compound  space group  case  theory  remark  result
transition state of the gas-phase reaction Ru(chd)(CO)2 + Si(NH2)(OSiH3)3 → RuH(NHSi(OSiH3)3)(chd)(CO)2  -  singlet path; second reactant: a molecular model of an amino group on oxide; surface modeled: silicon oxynitride; chd: 1,3-cyclohexadiene  ωB97X-D3(BJ)  -  imaginary frequency magnitude 1114 cm⁻¹; q_Hirshfeld (first reactant fragment) 0.27 e
diamond-cubic Ge  Fd-3m  interstitial Fe, charge +1, 3 unpaired electrons, no free-carrier scattering, 1e20 defects/cm³  HSE06 (partly with r2SCAN force constants) + T-matrix and Boltzmann transport  the same calculation in r2SCAN missed its lab check on dopants that give free carriers; leaves out scattering by the defect's spin or reorientation; rough, as its electronic state depends on the k-points; rough, as an atom is too loosely held to be harmonic  300 K lattice thermal conductivity with phonon MFPs boundary-limited to 20 nm 7.00 W/(m K); 300 K lattice thermal conductivity with phonon MFPs boundary-limited to 100 nm 13.4 W/(m K); 300 K lattice thermal conductivity with phonon MFPs boundary-limited to 1000 nm 21.3 W/(m K)
amorphous In-Ga-Zn oxide (In:Ga:Zn = 2:1:2)  -  O atom (neighbours In at 2.08 Å (which has 5 O), In at 2.09 Å (5 O), In at 2.18 Å (6 O); 2.96 Å from the defect) at an O vacancy (charge +1; the missing O was bonded to 3 In and 1 Ga; nearest metals Ga at 1.8 Å, In at 2.4 Å, In at 2.4 Å, In at 2.5 Å and Ga at 3.6 Å)  HSE06 on r2SCAN geometries  not checked against measurements; a learned potential made the glass; this form is never the stable one in HSE06  ¹⁷O isotropic hyperfine coupling constant -44.2 MHz; principal ¹⁷O HFCC (smallest in magnitude) -35.5 MHz; ¹⁷O hyperfine principal value (intermediate in magnitude) -36.2 MHz; largest-magnitude principal value of the ¹⁷O hyperfine tensor -60.8 MHz
4H-SiC  -  palladium-for-silicon substitution, at the 2b position with 4 carbon neighbors averaging 1.89 Å away, atoms exchanged with the elements in their pure form  HSE06 hybrid DFT  a hybrid suits this metal reservoir poorly; not checked against measurements  formation energy with the Fermi level at midgap 5.60 eV; favoured charge state with the Fermi energy at the middle of the band gap -1 e; defect formation energy of the +2 charge state for E_F at the valence band edge 4.37 eV; defect formation energy of the +1 charge state for E_F at the valence band edge 4.75 eV; defect formation energy of the 0 charge state for E_F at the valence band edge 5.69 eV; defect formation energy of the -1 charge state for E_F at the valence band edge 7.17 eV
rutile MgF2  No. 136  arsenic interstitial  r2SCAN meta-GGA  -  Bader charge of the As atom in charge state -2 -1.45 e; Bader charge of the As atom in charge state -3 -2.16 e
Ca3Ga5  No. 63  crystal structure from r²SCAN, cell edges a, b, c in order of increasing length  PBEsol + Boltzmann transport with a constant relaxation time  the same calculation in r2SCAN missed its lab check on Hall coefficients for a constant mean free path; so anisotropic that a polycrystal's value can lie far from the mean  ordinary R_H at 295 K (H ∥ a, low-field limit, negative if electron-like) 1.96 ×10⁻¹⁰ m³/C; ordinary low-field Hall coefficient R_H for B ∥ b at 295 K (negative for electrons) 7.18 ×10⁻¹⁰ m³/C; ordinary weak-field Hall coefficient at 295 K with the field along the c axis (negative for electron-like carriers) 10.6 ×10⁻¹⁰ m³/C; direction-averaged initial slope dρ_H/dB of the ordinary Hall resistivity at 295 K (negative if electron-like) 6.58 ×10⁻¹⁰ m³/C
a 5-layer stack of WS2 in AbA CaC AbA CaC AcA stacking  -  sites lettered from the bottom, anions in capitals  rev-vdW-DF2  not checked against measurements  difference in mean electrostatic potential at the atomic sites (layer 2 minus layer 1, counted from the bottom) 68.5 mV; difference in mean electrostatic potential at the atomic sites (layer 3 minus layer 2, counted from the bottom) -59.8 mV; difference in mean electrostatic potential at the atomic sites (layer 4 minus layer 3, counted from the bottom) 59.7 mV; difference in mean electrostatic potential at the atomic sites (layer 5 minus layer 4, counted from the bottom) -8.4 mV
Si(100)-(2×1):H with one H per dimer atom  -  reaction [C4H9O3P]H* + HfCl4 → [C4H9O3P]HfCl3* + HCl at a full inhibitor layer of butylphosphonic acid (bound by BuPO3H2 + H* → PC4H10O3* + H2; 5.1 per nm²), less one molecule per cell,, at a gas pressure of 10 Pa, in a 1.18 nm² simulation cell  transition-state theory on HSE06-D3(BJ)//r2SCAN+rVV10  not checked against measurements; from a constrained structure, not a true saddle; the products lie above the transition state; with estimated vibrations  activation energy for reaction out of the adsorbed state from the Arrhenius equation at 250 °C 1.22 eV; decadic logarithm of the rate coefficient in s⁻¹ for reaction out of the adsorbed state at 250 °C 1.4; base-10 logarithm of the reactive sticking coefficient, 250 °C -6.0